Computed values

compound & symmetry & method & hole effective mass mh* at 16° from [100] [m0] & hole effective mass at 16° from the normal to the ab plane [m0] & hole mass along the b-axis [m0] \\
\hline
C8H8BrNO2 & P21 & r²SCAN+rVV10 & 10 & 20 & 21 \\